Simulation summary

Compound & Case & Functional & Remark & ¹⁷O QCC (C_Q) [MHz] \\
\hline
low-density amorphous structure of InGaZnO$_4$ at 5.53 grams per cubic centimetre & O atom (bonded to 1 In and 2 Ga at 1.84 to 2.18 Å), melt-quench model no. 8, without defects & LAK on r2SCAN geometries & such values missed their lab check; a learned potential made the glass & 5.71 \\